With B2GP-PLYP-D3(BJ)//ωB97X-D3(BJ), we obtain for the dissociation of SiCl₂(NH₃) into SiCl(NH₃) and Cl in the gas phase (remark: not checked against measurements) a bond dissociation energy (BDE) at 0 K of 4.40 eV.
With CCSD(T)//ωB97X-D3(BJ), we obtain for the gas-phase dissociation MgEt(OH) → Mg(OH) + C2H5 (remark: not checked against measurements) a bond dissociation energy (BDE) at 0 K of 2.45 eV.
With B2GP-PLYP-D3(BJ)//ωB97X-D3(BJ), we obtain for the gas-phase dissociation Ta(O)H(OiPr)2 → TaO(OiPr)2 + H (remark: not checked against measurements) a bond dissociation energy (BDE) at 0 K of 3.45 eV.
Calculations on the gas-phase dissociation SiBr(NMe2) → Si(NMe2) + Br with r2SCAN-D4//ωB97X-D3(BJ) (remark: not checked against measurements) yield a bond dissociation energy (BDE) at 0 K of 3.80 eV.